CaSi2O5 [C2/c], on the lattice of CaGe2O5; HSE06+BSE; ground-state direct-exciton binding energy 0.756 eV; BSE refractive index at 589 nm 1.777
CoNi [P4/nmm]; PBEsol; formation energy 0.0 eV atom⁻¹
cubic perovskite RbCdF3; evGW0@r2SCAN; optical absorption threshold at 10 per micron 8.795 eV; reflectance at 589 nm 3.034 %; n at 589 nm 1.422; imaginary part of the refractive index at 589 nm 0.000; n at 193 nm 1.498; imaginary part of the refractive index at 193 nm 0.000
Rb3Nb2S11 [C2/c, no. 15]; PET-OMAD-S (machine-learned potential); frequency of the lowest Γ-point optical mode (negative values denote imaginary frequencies) 22.31 cm⁻¹